crystal  symmetry  theory  theoretical electronic band gap [eV]
Nb2HfO7  No. 205  DFT-HSE06  5.30
Mo4W2TaTi  No. 123  AM05  0.00